amorphous InGaZnO_x (In/Ga/Zn molar ratio 1/2/1), O atom (bonded to 1 In, 1 Ga and 1 Zn; 3.79 Å from the defect) at interstitial H (charge -1; as H on metal; nearest metals Ga at 1.6 Å, Zn at 2.1 Å, Ga at 2.7 Å, Ga at 3.1 Å and Ga at 3.2 Å); r²SCAN (remark: such values missed their lab check; a learned potential made the glass; usually not the lowest form at this charge; includes a lasting rearrangement of the glass); ¹⁷O quadrupole coupling C_Q (eQV_zz/h) 5.60 MHz; electric field gradient asymmetry parameter 0.18
clean Cu(111) surface, diethyl sulfide adsorbed, in-plane cell area 0.88 nm²; transition-state theory on rev-vdW-DF2//r2SCAN+rVV10 (remark: this method missed its lab check on desorption); molecular desorption activation energy from the local Arrhenius slope at 250 °C 0.86 eV; log10(k_des/s⁻¹) for molecular desorption at 150 °C 6.3; log10(k_des/s⁻¹) for molecular desorption at 250 °C 8.3; log10(k_des/s⁻¹) for molecular desorption at 350 °C 9.6; log10(k_des/s⁻¹) for molecular desorption at 450 °C 10.5
Gd-doped wurtzite Al0.75Sc0.25N with Gd on 8.33% of cation sites, stress-free, one Al32Sc12Gd4N48 SQS, homogeneous ferroelectric reversal along the path through the layered-hexagonal nonpolar reference; r²SCAN (remark: the same calculation in r2SCAN+rVV10 missed its lab check; real films switch at far lower fields); intrinsic coercive field from the maximum slope of the switching path, forward 18.8 MV/cm; intrinsic coercive field for backward switching, from the steepest slope of the energy path 17.8 MV/cm
Si(001)(2×1)-H, gain peak (mostly the antisymmetric stretch of H bonded to two Si) in the infrared difference spectrum (after less before, reacting groups only, field normal to the surface, 20 cm-1 line width) of the step H* + H* → H2(g) (with both atoms from the first of two neighbouring top atoms that aren't dimerised (SiH-H and SiH-H); each site atom also has an outer H), 2.4 nm² per periodic cell; r2SCAN+rVV10 (remark: the product may have lower forms); harmonic vibrational frequency 1585 cm-1
amorphous InGaZnO4 of low density (5.24 g/cm³), In atom (bonded to 6 O; to 5 O without the defect; 2.72 Å from the defect) at interstitial H (charge +1; as a hydroxyl; nearest metals Zn at 2.4 Å, Zn at 2.4 Å, In at 2.7 Å, In at 2.7 Å and In at 2.7 Å); LAK on r2SCAN geometries (remark: such values missed their lab check, which had only other elements; a learned potential made the glass); ¹¹⁵In quadrupole coupling C_Q (eQV_zz/h) 189 MHz
perovskite CaTiO3 with 7 Hf for Ti in 8 formula units, one quasi-random cell, stress-free, space group P-1, pseudocubic axes a ≤ b ≤ c; PBEsol on r2SCAN+rVV10 geometries (remark: this method missed its lab check); ε∞,aa 4.59; ε∞ (E ∥ b) 4.64; ε^∞_cc 4.66
gas-phase reaction Zr(NEtMe)4 → Zr(NHMe)(NEtMe)3 + C2H4; r2SCAN-D4//PBE0-D3(BJ) (remark: not checked against measurements); reaction enthalpy change, ΔH_rxn (298 K) 81.3 kJ/mol
aqueous SiH2(GeH3)-GeH3, before any attack on the bond shown by the dash; ωB97M-V/SMD//B3LYP-D4; WBI of the Si–Ge bond to the leaving group 1; IAO partial charge of the central Si 0.28 e; IAO atomic charge on the departing Ge atom 0.23 e; HOMO energy -9.557 eV; LUMO eigenvalue (state may have diffuse character) 1.316 eV
non-crystalline Al2O3 on the (-201) plane of beta-phase Ga2O3, Ga atom (bonded to 1 H at 1.75 Å and 3 O at 1.79 to 1.83 Å; bonded to the added H; 0.5 Å into the β-Ga2O3 from the interface) at an O vacancy with added H (charge +1; 1.0 Å into the β-Ga2O3 from the interface) in a stack; HSE06 (remark: one small model of the interface; the glass has partly ordered); IAO-derived net atomic charge q(Ga) in the ground state 1.07 e
a regular Si-Si bond near the interface of SiO2 on Si0.75Ge0.25(001) strained to Si, 1.6 Å into the Si0.75Ge0.25 from interface 1, total charge 0, reaction: among the atoms of Si-Si + H2O, a step that breaks Si-Si and O-H and forms Si-O, Si-H and Si-O; HISS + transition-state theory with a kT/h prefactor (remark: one path at one site in one model; a more direct path may be much lower; not checked against measurements); base-10 logarithm of the zero-point-corrected forward rate in s⁻¹ at 125 °C -19.8; base-10 logarithm of the zero-point-corrected forward rate in s⁻¹ at 400 °C -6.2; decadic logarithm of the ZPVE-corrected rate constant of the reverse reaction in s⁻¹ at 125 °C -17.2; decadic logarithm of the ZPVE-corrected rate constant of the reverse reaction in s⁻¹ at 400 °C -4.6
the product complex of the gas-phase ligand exchange PtCl2(CO)2 + AlH(CH3)2 → PtHCl(CO)2 + Al(CH3)2Cl, singlet; r2SCAN-D4//ωB97X-D3(BJ) (remark: not checked against measurements); relative enthalpy ΔH at 298 K (isolated reactants taken as zero) -213.4 kJ/mol
Al-doped Σ5 (001) twist grain boundary in bcc Mo, one solute per 0.99 nm² of boundary area; r²SCAN (remark: only its sign was checked against measurements); solute-induced change in the work of separation per solute atom in the Rice-Wang model, lowest-energy site on either fracture surface (negative = embrittling) -0.81 eV; W_sep(segregated) − W_sep(clean), solute at the lowest-energy site on either fracture surface -0.13 J/m²